First-principles data

## Sn2Pb2GeSTe4 (Imm2, orthorhombic)
HSE06 results
remark: doubtful: it includes the strain energy of another functional's geometry
energy of mixing from Sn2Ge3STe4 and Sn2Pb3STe4 in the Cm structure: -10.92 meV/atom